Calculated properties

Ca4Zr3V8WO32 (Cm)
functional: r2SCAN
net magnetization: 0.00 Bohr magnetons per atom